DFT results

At the HSE06 on r2SCAN geometries level, a Zn atom (neighbours O at 1.94, 1.95, 2.03 and 2.04 Å; H at 1.85 Å; nearest metal In at 2.85 Å; 1.85 Å from the defect) at interstitial H (charge 0; as H on metal; nearest metals Zn at 1.8 Å, Zn at 2.0 Å, In at 2.3 Å, In at 3.0 Å and Zn at 3.1 Å) in non-crystalline In-Zn oxide of metal composition In:Zn = 1:3 (remark: a learned potential made the glass; the structure isn't a minimum in HSE06; this form is never the stable one in HSE06) shows a s-projected atomic spin population (PAW sphere) of -0.009 electrons, a spin-up minus spin-down p occupancy of the atom's PAW sphere of -0.003 electrons and a net spin of d character in the atom's projector augmented-wave sphere of 0.042 electrons.